Computed values

tetragonal germanium oxide, Fe at an interstitial site, with the pure elements as reservoirs
functional: hybrid DFT (HSE06)
remark: a lower state may be missing; a hybrid suits this metal reservoir poorly; not checked against measurements
formation energy with Fermi level in mid gap: 1.57 eV
most stable charge with Fermi level in mid gap: 2 e
formation energy with Fermi level at valence band top (charge +4): -3.75 eV
formation energy with Fermi level at valence band top (charge +3): -3.73 eV
formation energy with Fermi level at valence band top (charge +1): 1.10 eV

ferroelectric lithium metaniobate, Ag replacing Nb, with the pure elements as reservoirs
functional: rev-vdW-DF2 with HSE06 band edges
remark: not checked against measurements
formation energy with Fermi level in mid gap: 11.23 eV
most stable charge with Fermi level in mid gap: -2 e

ScAl7N8 (Cm), Cd on Al's site, an ordered alloy, on the 2a site with 4 N neighbours at a mean 1.91 Å, with the pure elements as reservoirs
functional: hybrid DFT (HSE06)
remark: not checked against measurements
formation energy with Fermi level in mid gap: 4.46 eV
most stable charge with Fermi level in mid gap: -1 e
formation energy with Fermi level at valence band top (charge 0): 6.22 eV
formation energy with Fermi level at valence band top (charge -1): 7.14 eV

InAl7N8 (Cm), interstitial Pd, an ordered alloy, with the pure elements as reservoirs
functional: r2SCAN with HSE06 band edges
remark: a lower state may be missing; not checked against measurements
formation energy with Fermi level in mid gap: 5.43 eV
most stable charge with Fermi level in mid gap: 0.00 e

rhombohedral LaAlO3 (R-3c), Pd on Al's site, with the pure elements as reservoirs
functional: r2SCAN with HSE06 band edges
remark: not checked against measurements
formation energy with Fermi level in mid gap: 8.51 eV
most stable charge with Fermi level in mid gap: 1 e

ordered Ga0.5Al0.5Sb (P-4m2, tetragonal), Br replacing Sb, an ordered alloy, with the pure elements as reservoirs
functional: rev-vdW-DF2 with HSE06 band edges
remark: not checked against measurements
formation energy with Fermi level in mid gap: 0.72 eV
most stable charge with Fermi level in mid gap: 2 e

orthorhombic Sb2Se3 (Pnma), Ag on Sb's site, on the 4c site with 6 Se neighbours at a mean 2.95 Å, with the pure elements as reservoirs
functional: r2SCAN+rVV10 with HSE06 band edges
remark: a lower state may be missing; not checked against measurements
formation energy with Fermi level in mid gap: 0.72 eV
most stable charge with Fermi level in mid gap: -2 e

cristobalite-like germanium(IV) selenide (I-42d, tetragonal), Ta at an interstitial site, in the growth that favours it most, with chemical potentials relative to the elements of -1.97 eV for Ta
functional: r2SCAN+rVV10 with HSE06 band edges
remark: a lower state may be missing; not checked against measurements
formation energy with Fermi level in mid gap: 3.42 eV

ordered In0.5Al0.5P (P-4m2, tetragonal), Mg replacing Al, with the pure elements as reservoirs
functional: rev-vdW-DF2 with HSE06 band edges
remark: not checked against measurements
formation energy with Fermi level in mid gap: 0.31 eV
most stable charge with Fermi level in mid gap: -1 e

ordered In0.25Al0.75P (P-43m, cubic), Sn replacing In, an ordered alloy, with the pure elements as reservoirs
functional: hybrid DFT (HSE06)
remark: not checked against measurements
formation energy with Fermi level in mid gap: 0.55 eV
most stable charge with Fermi level in mid gap: 1 e
formation energy with Fermi level at valence band top (charge +1): -0.65 eV